We ran r2SCAN meta-GGA on amorphous lanthanum silicon aluminum oxide (La$_{0.42}$Si$_{0.39}$Al$_{0.19}$O$_{1.695}$) (remark: a learned potential made the glass) and found that its formation energy is -3.327 eV/atom.
When amorphous Zn54In30Si10Ga6 oxide is calculated with r2SCAN meta-GGA (remark: a learned potential made the glass), the static dielectric constant is 11.7.